[r²SCANh] HgSnP2Se6 (P21): atomic volume = 27.8 Å3/atom
[a constant relaxation time in r²SCAN with spin-orbit coupling] Li3TlTiSe4 (R3m), temperature: 600, doping: 21: thermopower at 600 K for electron doping of 10²¹ cm⁻³ within the constant scattering time approximation = -170 μV K⁻¹, Seebeck coefficient at 600 K and a hole concentration of 10²¹ cm⁻³ in the constant relaxation time approximation = 211 μV K⁻¹
[r²SCAN+D4] UO2Br2 (Cmmm): density ρ = 5.54 g cm⁻³, decomposition energy (negative if stable) = 61 meV/atom
[PBEsol] ThPo (Pm-3m): logarithmically averaged phonon energy ħω_log = 10.8 meV, electron–phonon coupling constant times mean square phonon energy = 15 meV²